Sc7Zr (Pmm2)
functional: r2SCAN
nearest neighbours (Sc–Zr): 3.19 Å
nearest neighbours (Sc–Sc): 3.20 Å

GdUH2I4 (P-6m2)
functional: r2SCAN+rVV10
net magnetic moment: 0.38 μB per atom

Y3Ni4 (Immm)
functional: r2SCAN
reflectance (450 nm): 57 %
reflectance (550 nm): 59 %
reflectance (633 nm): 61 %
reflectance (650 nm): 61 %

Mg3Ni2AuIn3 (P-62m, no. 189)
functional: r2SCAN
interband ε2 (0.5 eV): 73
interband ε2 (0.75 eV): 73
interband ε2 (1 eV): 64
interband ε2 (1.25 eV): 38
interband ε2 (1.5 eV): 21
interband ε2 (2 eV): 23

CrMn2Co (Fm-3m, no. 225)
functional: r2SCAN
volume: 12.7 Å³ per atom

Li4Cu3MnO8 (R-3m)
functional: r2SCAN+U
field gradient Vzz (Cu): 5.95 ×10²¹ V/m²
field gradient's asymmetry (Cu): 0.00
quadrupole coupling size (Cu): 31.7 MHz
highest NQR line (Cu): 15.8 MHz
field gradient Vzz (Mn): 0.13 ×10²¹ V/m²
field gradient's asymmetry (Mn): 0.00

RbMg(CO3)2 (C2/c)
functional: r2SCAN
volume: 13.3 Å³ per atom

NiPd2Pt2 (R-3m, no. 166)
functional: r2SCAN
permittivity at 633 nm (ε1): -16
permittivity at 633 nm (ε2): 21

La2CuSi (P21/m)
functional: r2SCAN
nearest neighbours (Cu–Si): 2.46 Å
nearest neighbours (La–Cu): 3.06 Å

BaCu(SeO3)2 (C2/c, no. 15)
functional: r2SCAN
mean Bader basin volume (Ba): 25.2 Å³
mean Bader basin volume (Cu): 11.5 Å³
mean Bader basin volume (Se): 15.8 Å³
mean Bader basin volume (O): 16.1 Å³

Hf3ZrN3 (I-43m, no. 217)
functional: r2SCAN
field gradient Vzz (Hf): -2.43 ×10²¹ V/m²
field gradient's asymmetry (Hf): 0.27
quadrupole coupling size (Hf): 198 MHz
highest NQR line (Hf): 42.1 MHz
field gradient Vzz (Zr): -3.67 ×10²¹ V/m²
field gradient's asymmetry (Zr): 0.00

Li4NiTiO6 (C2, no. 5)
functional: r2SCAN+U
net magnetic moment: 0.00 μB per atom

Cs2UBr5F (Cm, no. 8)
functional: r2SCAN+U
mean Bader basin volume (Cs): 41.0 Å³
mean Bader basin volume (U): 19.6 Å³
mean Bader basin volume (Br): 42.3 Å³
mean Bader basin volume (F): 19.2 Å³

Sc3Ir (Cmcm, no. 63)
functional: r2SCAN
permittivity at 633 nm (ε1): -0.41
permittivity at 633 nm (ε2): 18

BaLa2PtO5 (P4/mbm, no. 127)
functional: HSE06
calculated least direct gap: 3.97 eV
calculated band gap with spin-orbit coupling: 3.51 eV
calculated least direct gap with spin-orbit coupling: 3.70 eV

6H-perovskite Ba3ErRu2O9
functional: r2SCAN
largest spin moment within a sphere without 4f moments: 1.36 μB
best other order less best altermagnet: -91 meV per magnetic atom

YScSb (P4/nmm)
functional: r2SCAN
remark: metallic, and in good metals electrons carry most of the heat
electronic thermal conductivity by Wiedemann Franz at 300 K: 15 W/(m K)
bulk over shear modulus: 1.57
longitudinal sound speed: 4.97 km/s
transverse sound speed: 2.92 km/s
mean sound speed: 3.23 km/s
Debye temperature: 326 K
minimum lattice thermal conductivity: 0.69 W/(m K)

BaSrF4 (I41/amd, no. 141)
functional: HSE06
calculated band gap: 8.76 eV

Ag5MgS4 (Immm, no. 71)
functional: r2SCAN
remark: elastically unstable
elastic constant (C11): 86.4 GPa
elastic constant (C12): 55.1 GPa
elastic constant (C13): 42.5 GPa
elastic constant (C22): 103 GPa
elastic constant (C23): 56.4 GPa
elastic constant (C33): 146 GPa

BaAgAmS3 (C2/m, no. 12)
functional: r2SCAN+rVV10
electrons per atom (filled shells, Ag 4d): 9.8
band centre from the Fermi level (filled shells, Ag 4d): -3.69 eV
electrons per atom (filled shells, Ba 5p): 6.0
band centre from the Fermi level (filled shells, Ba 5p): -12.64 eV
electrons per atom (filled shells, Am 6d): 2.0
electrons per atom (filled shells, Am 5f): 6.4

Na2HoYSe4 (P2/m)
functional: r2SCAN+rVV10
remark: 4f levels left out
calculated least direct gap: 2.20 eV

Cs2Ce2MgSe6 (C2/m, no. 12)
functional: r2SCAN+SOC
valence spin splitting: 0.00 meV
valence spin splitting coefficient α: 0.00 eV Å
conduction spin splitting: 0.00 meV
conduction spin splitting coefficient α: 0.00 eV Å

Ba2GaTiSe5 (Cmc21, no. 36)
functional: r2SCAN+rVV10
energy above hull: 27 meV/atom
cohesive energy: 4.54 eV/atom
density: 5.31 g/cm³

KTl(SeH)2 (I4/m, no. 87)
functional: r2SCAN
electron mass (in the ab plane): 0.29 m_e
electron mass (along c): 0.27 m_e

Nb5Pt3O (P63/mcm, no. 193)
functional: r2SCAN
unscreened plasma energy of free electrons: 2.88 eV
least unscreened plasma energy over polarisations: 2.02 eV
lowest plasmon: 15.20 eV
sunlight absorbed by an opaque piece: 40 %
daylight through a 10 nm film: 18 %
width of hyperbolic range: 0.00 eV

Cs2RbF3 (I4/mmm, no. 139)
functional: r2SCAN
mean electron effective mass: 0.45 electron masses

BaMg9Al2 (I41/amd)
functional: r2SCAN
interband ε2 (3 eV): 6.5
interband ε2 (5 eV): 1.5

Mg4Rh2CuAu (R-3m, no. 166)
functional: r2SCAN
mean Bader basin volume (Mg): 5.3 Å³
mean Bader basin volume (Rh): 26.8 Å³
mean Bader basin volume (Cu): 20.5 Å³
mean Bader basin volume (Au): 27.3 Å³

GaSnMoO6 (P42nm, no. 102)
functional: r2SCAN+U
electron density of states mass: 3.9 m_e
effective density of conduction states at 300 K: 2e+20 per cm³
distance to the next conduction band of its spin: 0.33 eV
hole mass: 2.8 m_e
hole density of states mass: 5.9 m_e
effective density of valence states at 300 K: 3.6e+20 per cm³

MgFeNpO6 (P-31c)
functional: r2SCAN+U
volume: 11.4 Å³ per atom

FrIrTeO6 (Imma, no. 74)
functional: r2SCAN
field gradient Vzz (Fr): -5.07 ×10²¹ V/m²
field gradient's asymmetry (Fr): 0.82
field gradient Vzz (Te): 11.9 ×10²¹ V/m²
field gradient's asymmetry (Te): 0.63

Y6PdSe2S3 (C2/m, no. 12)
functional: r2SCAN
states at the Fermi level per eV per atom of its element (Y 4d): 0.71
states at the Fermi level per eV per atom of its element (Pd 4d): 0.13
states at the Fermi level per eV per atom of its element (Se 4p): 0.078
states at the Fermi level per eV per atom of its element (S 3p): 0.076